First-principles data

With GW (G₀W₀@PBEsol), we obtain for trigonal In2GaAlN4 (No. 156) (-1% biaxial strain in the (0001) plane) a calculated minimum direct energy gap of 1.082 eV. Calculations on monoclinic GeSi5 (No. 10) (at 1 GPa) with SevenNet-0 (machine-learned potential) yield a cell volume per atom of 21 Å³/atom. With CHGNet 0.3.0 (machine-learned potential), we obtain for orthorhombic Co2NiSi6 (No. 71) a cell volume per atom of 13 Å³/atom. With MACE-MPA-0 (machine-learned potential), we obtain for trigonal MgZn2Se3 (No. 156) a cell volume per atom of 25 Å³/atom.